Calculated properties

Calculations on ordered B-for-Si substitution (1 per 8 Si sites) in Si in Fd-3m, #227 (electrically neutral P-43m cell of Si7B, tensile test along [111], fully relaxed apart from the imposed strain) with DFT-r2SCAN yield a true stress at 1% tensile strain of 1.54 GPa, a true stress at 2.5% tensile strain of 3.90 GPa, a true stress at 5% tensile strain of 7.37 GPa, a true stress at 7.5% tensile strain of 11.7 GPa, a true stress at 10% tensile strain of 15.6 GPa and a true stress at 12.5% tensile strain of 19.1 GPa.